{"formula": "ScPdAuAg", "sg": "I-4m2", "xc": "HSE06 hybrid DFT", "N(E) within ~0.2 eV of EF [states/eV per atom]": 0.322, "average vF [10⁵ m/s]": 6.336}
{"formula": "IrCo(101̄0) surface", "sg": "P3̄m1", "case": "thickness t = 4.6 Å", "xc": "DFT (PBEsol)", "N(E) within ~0.2 eV of EF [states/eV per atom]": 1.522, "electron spin polarization in an energy window around EF [%]": -16.90, "maximum local spin moment [μ_B]": 1.779}
{"formula": "HfTa2MoC4", "sg": "C2/m", "xc": "DFT (PBEsol)", "N(E) within ~0.2 eV of EF [states/eV per atom]": 0.389, "VRH shear modulus G [GPa]": 206.0, "E_VRH [GPa]": 508.5, "νH": 0.234, "polycrystalline longitudinal sound velocity [km s⁻¹]": 6.785, "polycrystalline transverse sound velocity [km s⁻¹]": 3.998}
{"formula": "LaZn₂GaGe(010) surface", "sg": "Imm2", "case": "thickness t = 4.3 Å", "xc": "r2SCAN+SOC", "N(E) within ~0.2 eV of EF [states/eV per atom]": 0.929}
{"formula": "Ba₂IrNiZn₆(112̄0) surface", "sg": "R3̄m", "case": "thickness t = 6.6 Å", "xc": "r2SCAN+rVV10", "N(E) within ~0.2 eV of EF [states/eV per atom]": 0.499}
{"formula": "Ba₂Fe₂OSe₂F₂(100) surface", "sg": "I4/mmm", "case": "thickness t = 6.2 Å", "xc": "r2SCAN meta-GGA", "N(E) within ~0.2 eV of EF [states/eV per atom]": 0.222, "electron spin polarization in an energy window around EF [%]": -49.57, "maximum local spin moment [μ_B]": 3.655}
{"formula": "Hf2ZrO", "sg": "Pnna", "case": "(100) surface, 8.3 Å film", "xc": "DFT (PBEsol)", "N(E) within ~0.2 eV of EF [states/eV per atom]": 0.987}
{"formula": "Co₂NiAg", "sg": "I4/mmm", "xc": "r2SCAN meta-GGA", "N(E) within ~0.2 eV of EF [states/eV per atom]": 0.861, "average vF [10⁵ m/s]": 3.539, "electron spin polarization in an energy window around EF [%]": -69.35, "C11 [GPa]": 174.8, "C12 [GPa]": 228.7, "C13 [GPa]": 117.2}
{"formula": "MoRu₂Al", "case": "(110) film, approximately 8 Å thick, with Pt on the outermost Ru sites", "xc": "r2SCAN meta-GGA", "N(E) within ~0.2 eV of EF [states/eV per atom]": 0.616}
{"formula": "Y₅Ru₄Ni(110) surface", "sg": "P4/mmm", "case": "thickness t = 9.5 Å", "xc": "r2SCAN+rVV10", "remark": "doubtful", "N(E) within ~0.2 eV of EF [states/eV per atom]": 0.880}
{"formula": "IrRhZnSi(110) surface", "sg": "F4̄3m", "case": "thickness t = 4.2 Å", "xc": "r2SCAN meta-GGA", "remark": "doubtful", "N(E) within ~0.2 eV of EF [states/eV per atom]": 0.538}
{"formula": "Ta₄WMo₅(110) surface", "sg": "P4/mmm", "case": "thickness t = 6.8 Å", "xc": "DFT (PBEsol)", "remark": "doubtful", "N(E) within ~0.2 eV of EF [states/eV per atom]": 1.077}
{"formula": "ZrIrGa₂(001) surface", "sg": "Cmcm", "case": "thickness t = 12.8 Å", "xc": "r2SCAN+rVV10", "remark": "doubtful", "N(E) within ~0.2 eV of EF [states/eV per atom]": 0.269}
{"formula": "WC-type hafnium monosulfide(112̄0) surface", "sg": "P6̄m2", "case": "thickness t = 11.7 Å", "xc": "WC", "N(E) within ~0.2 eV of EF [states/eV per atom]": 0.667}
{"formula": "ZrTiN(010) surface", "sg": "C2/m", "case": "thickness t = 9.5 Å", "xc": "r2SCAN meta-GGA", "N(E) within ~0.2 eV of EF [states/eV per atom]": 0.818}
{"formula": "TiMnRh2", "sg": "P4/mmm", "case": "(110) surface, 8.7 Å film", "xc": "DFT (PBEsol)", "N(E) within ~0.2 eV of EF [states/eV per atom]": 0.771, "electron spin polarization in an energy window around EF [%]": 13.81, "maximum local spin moment [μ_B]": 3.919}
{"formula": "LaAuCuGa₂(110) surface", "sg": "P4/nmm", "case": "thickness t = 6.5 Å", "xc": "r2SCAN+rVV10", "N(E) within ~0.2 eV of EF [states/eV per atom]": 0.796}
{"formula": "PtNi2", "case": "(010) film, about 11 Å thick", "xc": "HSE06 hybrid DFT", "remark": "doubtful: the cells may be in different spin or electronic states, so their differences needn't come from the stated change", "N(E) within ~0.2 eV of EF [states/eV per atom]": 0.216, "electron spin polarization in an energy window around EF [%]": -7.63, "maximum local spin moment [μ_B]": 1.236}
{"formula": "Ta₂NbP₃", "case": "(10-10) film, film thickness ca. 10 Å, Miller–Bravais indices {11-20} in the underlying hexagonal lattice", "xc": "HSE06 hybrid DFT", "N(E) within ~0.2 eV of EF [states/eV per atom]": 0.241}
{"formula": "Hf₃CoGa₃(001) surface", "sg": "C2/m", "case": "thickness t = 12.4 Å", "xc": "r2SCAN+rVV10", "N(E) within ~0.2 eV of EF [states/eV per atom]": 0.724}
{"formula": "La₂Pt₂In(100) surface", "sg": "P4/mbm", "case": "thickness t = 3.9 Å", "xc": "MS0", "remark": "doubtful", "N(E) within ~0.2 eV of EF [states/eV per atom]": 0.826}
{"formula": "MoMnFeAl(110) surface", "sg": "F4̄3m", "case": "thickness t = 4.1 Å", "xc": "PBEsol+SOC", "N(E) within ~0.2 eV of EF [states/eV per atom]": 1.170, "maximum local spin moment [μ_B]": 2.334, "largest single-atom μ_orb (magnitude) [μ_B]": 0.037}
{"formula": "NbPt₂Pd₆(001) surface", "sg": "C2/m", "case": "thickness t = 11.8 Å", "xc": "SCAN+rVV10", "N(E) within ~0.2 eV of EF [states/eV per atom]": 0.943}
{"formula": "ZrNi₂Cu", "sg": "I4/mmm", "xc": "HSE03+SOC", "N(E) within ~0.2 eV of EF [states/eV per atom]": 0.344, "average vF [10⁵ m/s]": 5.430}